{"compound": "Hf₃Se₈Sn", "space_group": "P-3m1, #164", "system": "two-dimensional structure, 2 layers", "method": "PBE+D3(BJ)", "cleavage energy [J/m2]": 0.4}
{"compound": "CNTiZr", "space_group": "R3m, #160", "system": "substitutional B impurity at the N site (next to 6 Ti), 25% B", "method": "LAK", "density of states within about 0.4 eV of the Fermi level [states/eV per atom]": 0.266}
{"compound": "CSn(11-20) surface", "space_group": "P3m1, #156", "system": "7.2 Å film", "method": "DFT (LDA)", "work function [eV]": 4.5}
{"compound": "NaSbSSe", "space_group": "R3m", "method": "PET-OMat-S (machine-learned potential)", "bulk modulus [GPa]": 38}
{"compound": "As₃P(10-11) surface", "space_group": "R-3m, #166", "system": "10.8 Å film", "method": "DFT (LDA)", "remark": "doubtful: it includes the strain energy of another functional's geometry", "surface energy [J/m2]": 0.4}
{"compound": "Mo", "space_group": "Im-3m", "system": "(111) surface, 4.5 Å film", "measured": "work function 4.55 eV (bcc, single crystal, (111) face)", "method": "DFT-PBEsol", "remark": "doubtful", "work function [eV]": 4.0}
{"compound": "CHfN₄Ti₄", "space_group": "R3m, #160", "system": "substitutional Se impurity at the N site (site 2 of 4), 25% Se", "method": "rev-vdW-DF2", "density of states within about 0.4 eV of the Fermi level [states/eV per atom]": 0.426}
{"compound": "AsIMg₂", "space_group": "R3m, #160", "method": "DFT-PBEsol", "remark": "without LO-TO splitting", "top optical phonon [cm-1]": 344}
{"compound": "MoSi₄W", "space_group": "C2/m, #12", "method": "DFT-PBEsol", "lattice constant a [Å]": 8.457, "lattice constant b [Å]": 3.201, "lattice constant c [Å]": 6.401, "density [g/cm³]": 8.121, "mean distance to the nearest neighbour [Å]": 2.594, "β of the conventional cell [°]": 112.2}
{"compound": "BaFI", "system": "two-dimensional structure", "method": "DFT-PBEsol", "lattice constant a [Å]": 4.449, "mean distance to the nearest neighbour [Å]": 2.935, "height between the outermost atoms [Å]": 6.031}
{"compound": "Ge₅Si(100) surface", "space_group": "I-4m2, #119", "system": "8.0 Å film, hydrogen-capped", "method": "GLLB-SC", "theoretical band gap [eV]": 1.8}
{"compound": "AlRe₂SbY₂(010) surface", "space_group": "Amm2, #38", "system": "8.4 Å film", "method": "DFT-PBE", "density of states within about 0.2 eV of the Fermi level [states/eV per atom]": 0.592}
{"compound": "Pt2Ga3", "space_group": "P-3m1", "system": "(0001) surface, 10.5 Å film", "method": "DFT-PBEsol", "mean distance to the nearest neighbour [Å]": 2.556, "distance between the film's outermost nuclei [Å]": 8.776, "shortest distance between two atoms [Å]": 2.513}
{"compound": "InN₃ScY(11-20) surface", "space_group": "P3m1, #156", "system": "5.0 Å film", "method": "revPBE", "remark": "doubtful: it includes the strain energy of another functional's geometry", "surface energy [J/m2]": 2.1}
{"compound": "TaCo2", "space_group": "Fd-3m", "system": "Fe substituting for Co, 1 in 16", "method": "DFT-PBEsol", "lattice constant a [Å]": 6.643, "mean distance from the doped site to its 6 nearest neighbours [Å]": 2.336, "change in volume per atom [%]": 0.164}
{"compound": "Ni₆Se₂Si(100) surface", "space_group": "I4mm, #107", "system": "7.1 Å film", "method": "SevenNet-l3i5 (machine-learned potential)", "surface energy [J/m2]": 1.0}